| Crystal | System | Method | Remark | log10 γ at 300 °C, γ = reaction probability per gas-surface collision |
|---|---|---|---|---|
| RhCl(CO)2* → RhCl(CO)* + CO* on Rh(211) precovered with 5.6 Al atoms/nm² | 1.07 nm² cell | harmonic transition-state theory on r2SCAN+rVV10//rev-vdW-DF2 | the same calculation in rev-vdW-DF2 missed its lab check on clean surfaces' barriers; the slab's lower magnetic state isn't used; may be too fast, as any rise to the separated fragments isn't counted | 0.0 |